Compound & Symmetry & Theory & E$_g$(evGW0) − E$_g$(G0W0) [eV] \\
\hline
Hf$_2$ON$_2$ & C2/m & derived from evGW0 from r²SCAN and from G0W0@r²SCAN & 0.14 \\